Calculated properties

HSE06-D3(BJ)//r2SCAN+rVV10 run on 2×1-reconstructed Si(001), otherwise H-terminated, reaction Si2H6(g) → SiH3* + SiH3* (dissociative adsorption) at neighbouring atoms of two dimers in one row (bare Si and bare Si), 2.36 nm² cell (remark: r2SCAN+rVV10 missed its lab check on barriers) finished: forward reaction barrier from the adsorbed state = 0.29 eV, ETS − E(separated reactants) = -0.30 eV, barrier for the reverse reaction = 2.68 eV, ΔE‡_overall, largest rise from any state to a subsequent one = 0.29 eV